{"formula": "bare Ir(111)", "case": "etch step CCl4(g) → CCl (on 1 Ir) + Cl (on 1 Ir) + 2 Cl (each on 3 Ir) (CCl4 breaking its C-Cl bond), 1.02 nm² cell", "xc": "r2SCAN+rVV10", "remark": "a structure isn't fully relaxed", "Bader charge of the reacting Ir atom in the activated complex [e]": 0.10, "Bader charge of the reacting C atom in the activated complex [e]": 0.35, "Bader charge of the reacting Cl atom in the activated complex [e]": -0.35}